First-principles data

Crystal & Space group & Case & Method & Calculated bandgap [eV] \\
\hline
SnHf3CGe3 & No. 156 & in the unit cell of SnPb3CGe3 & HISS+SOC & 0.00 \\
ZnAlGaSe4 & No. 82 & - & HSE06@PBE & 2.88 \\